Crystal  Symmetry  System  Method  Remark  Result
Cr<sub>4</sub>CoCuS<sub>8</sub>  F-43m, #216  -  DFT (PBEsol)  doubtful  DOS within ~0.4 eV of E<sub>F</sub> 0.402 states/eV per atom; spin polarisation in the vicinity of the Fermi level 66.71 %; maximum atom-resolved spin moment 2.454 Bohr magnetons
TiPd14Sn  P4/mmm  -  HISS  -  DOS within ~0.4 eV of E<sub>F</sub> 0.529 states/eV per atom
ordered Sr<sub>0.5</sub>Ca<sub>0.5</sub>Ni<sub>2</sub>Sn  P-6m2, #187  antimony on the tin site, site fraction 1/8  DFT (r2SCAN)  -  DOS within ~0.4 eV of E<sub>F</sub> 0.609 states/eV per atom
6R-TaSe<sub>2</sub>  R3m, #160  -  rVV10  -  DOS within ~0.4 eV of E<sub>F</sub> 0.578 states/eV per atom
ordered Ta<sub>2.5</sub>Nb<sub>1.5</sub>CN  P3m1, #156  neutral tantalum vacancy (site 3 of 5), calculated in a cell of 48 atoms  r²SCAN+SOC  -  DOS within ~0.4 eV of E<sub>F</sub> 0.380 states/eV per atom
ordered Zr<sub>0.5</sub>Ti<sub>0.5</sub>Ge<sub>0.5</sub>Si<sub>1.5</sub>  C222<sub>1</sub>, #20  neutral zirconium antisite on the germanium site, calculated in a cell of 36 atoms  BLYP  -  DOS within ~0.4 eV of E<sub>F</sub> 0.437 states/eV per atom
GeSiC  I-4m2, #119  arsenic on the silicon site, site fraction 1/10  hybrid DFT (HSE06)  -  DOS within ~0.4 eV of E<sub>F</sub> 0.092 states/eV per atom
CoPdO<sub>2</sub> delafossite  -  -  LDA (VWN)  -  DOS within ~0.4 eV of E<sub>F</sub> 0.375 states/eV per atom